HSE06 predicts that Al on Ga's site next to interstitial O in beta-Ga2O3 [C2/m] (charge -1, spin 1/2, on the Ga site with 6 O at a mean 2.00 Å, about C1 symmetry, nucleus: O with 1 Al at 1.81 Å and 2 Ga at 1.88 to 1.93 Å, 2.12 Å from the atom with the most spin) (remark: this charge is never the stable one) has a l = 1 component of the spin population in the atom's PAW sphere of 0.153 electrons.

HSE06 gives P at the Si position paired with H in an interstitial position (P_Si–H_i) in Si2N2O [Cmc2_1] (charge +1, spin 1/2, about C1 symmetry, nucleus: O with 2 Si at 1.62 Å, 2.44 Å from the atom with the most spin) (remark: this charge is never the stable one) a l = 1 component of the spin population in the atom's PAW sphere of 0.015 electrons.

HSE06 predicts that B at the Si position paired with an O monovacancy (B_Si–V_O) in α-quartz SiO2 (charge 0, spin 1/2, about C1 symmetry, nucleus: O with 2 Si at 1.61 to 1.62 Å, 1.62 Å from the atom with the most spin, the higher in isotropic coupling's size of 2 such) has a l = 1 component of the spin population in the atom's PAW sphere of 0.035 electrons.

HSE06 predicts that Cr at the Ga position (Cr_Ga) in InGaZnO4 [P2/m] (Ga and Zn ordered in rows, charge 0, spin 3/2, about Cs symmetry, nucleus: O with 1 Ga at 1.86 Å, 1 Cr at 1.94 Å and 1 Zn at 2.01 Å, 1.94 Å from the atom with the most spin, mean of 2 alike) has a l = 1 component of the spin population in the atom's PAW sphere of 0.009 electrons.

HSE06 gives antisite Si on the Hf sublattice (Si_Hf) in zircon-type HfSiO4 (charge -1, spin 1/2, about C1 symmetry, nucleus: O with 2 Si at 1.65 to 1.75 Å and 1 Hf at 2.35 Å, 1.75 Å from the atom with the most spin) a l = 1 component of the spin population in the atom's PAW sphere of 0.034 electrons.

HSE06 predicts that an O monovacancy paired with a Zr monovacancy (V_O–V_Zr) in monoclinic ZrO2 [P2_1/c] (charge -1, spin 1/2, on the O site with 3 Zr at a mean 2.09 Å, about C1 symmetry, nucleus: O with 4 Zr at 2.16 to 2.29 Å, 2.76 Å from the atom with the most spin) (remark: this charge is never the stable one) has a l = 1 component of the spin population in the atom's PAW sphere of 0.016 electrons.

HSE06 gives the N self-interstitial (N_i) in wurtzite GaN [P6_3mc] (charge +1, spin 1, about Cs symmetry, nucleus: N with 1 N at 1.26 Å and 2 Ga at 1.96 Å, part of the defect and with the most spin, mean of 2 alike) a l = 1 component of the spin population in the atom's PAW sphere of 0.542 electrons.

HSE06 gives Cr at the Hf position (Cr_Hf) in monoclinic HfO2 [P2_1/c] (charge -1, spin 3/2, about C1 symmetry, nucleus: O with 3 Hf at 2.07 to 2.12 Å, 2.75 Å from the atom with the most spin) a l = 1 component of the spin population in the atom's PAW sphere of 0.009 electrons.